Calculated properties

mBEEF run on Hg2ZnSTe2 in I-4m2, #119 (remark: doubtful: it includes the strain energy of another functional's geometry) finished: E_f = -0.29 eV per atom
LAK run on FrAuSe in Cmcm, #63 (remark: doubtful: it includes the strain energy of another functional's geometry) finished: E_f = -0.93 eV per atom
PBEsol run on InSn3Se4 in P4/mmm, #123 finished: E_f = -0.44 eV per atom
r2SCAN+rVV10 run on Al5P3Sb2 in Imm2 (remark: doubtful: it includes the strain energy of another functional's geometry) finished: E_f = -0.47 eV per atom
mBEEF run on BaTeS3 in Pnma, #62 (remark: doubtful: it includes the strain energy of another functional's geometry) finished: E_f = -1.03 eV per atom
BEEF-vdW run on ZnTe in Pmmn (remark: doubtful: it includes the strain energy of another functional's geometry) finished: E_f = -0.38 eV per atom [experiment: ZnTe (zincblende (B3), F-43m): formation enthalpy -120 kJ/mol (298 K)]
PBEsol+D3 run on CsLiPbSe2 in C2/m, #12 (remark: doubtful: it includes the strain energy of another functional's geometry) finished: E_f = -0.91 eV per atom
SevenNet-l3i5 (machine-learned potential) run on Hf2Mn3Ga in P63/mmc, #194 finished: E_f = -0.33 eV per atom
RPA@r2SCAN run on AlTaNbW5 in Pm, #6 finished: E_f = 0.01 eV per atom
WC run on Ca3Tl4Al2 in C2/m, #12 finished: E_f = -0.32 eV per atom
LDA run on zinc tin antimonide in I-42d, #122 (remark: doubtful: it includes the strain energy of another functional's geometry) finished: E_f = 0.06 eV per atom
PBEsol run on SnGe in Cm, #8 finished: E_f = 0.05 eV per atom
MS0 run on Nb2TiVO8 in Cmmm, #65 (remark: doubtful: it includes the strain energy of another functional's geometry) finished: E_f = -2.92 eV per atom
HSE06 run on LaGa4Al in Cmcm, #63 (remark: doubtful: it includes the strain energy of another functional's geometry) finished: E_f = -0.37 eV per atom
PET-MAD-S 1.6 (machine-learned potential) run on ZnCdSn6Te8 in I4/mmm, #139 finished: E_f = -0.28 eV per atom
PBEsol run on Al3Ga5C6 in Pm, #6 (remark: doubtful: two programs disagree under PBEsol) finished: E_f = 0.28 eV per atom
r²SCAN run on ScPt3Ga3 in R-3, #148 finished: E_f = -0.89 eV per atom
rSCAN run on Ag2In2STe3 in C2, #5 (remark: doubtful: it includes the strain energy of another functional's geometry) finished: E_f = -0.41 eV per atom
rev-vdW-DF2 run on Li2IrBr5Cl in P1, #1 finished: E_f = -1.09 eV per atom
HSE06 run on LaAuSn in P63mc, #186 (remark: doubtful: it includes the strain energy of another functional's geometry) finished: E_f = -0.96 eV per atom
r²SCAN run on Ir2CoAl in P3m1, #156 (remark: doubtful) finished: E_f = -0.17 eV per atom
r²SCAN run on Fe3Co4 in I4/mmm, #139 (remark: doubtful: it includes the strain energy of another functional's geometry) finished: E_f = -0.19 eV per atom
PBEsol run on La4Y4Bi3Sb in I4mm, #107 finished: E_f = -0.78 eV per atom
r²SCAN run on Sc3Hf in Pmmn, #59 finished: E_f = 0.03 eV per atom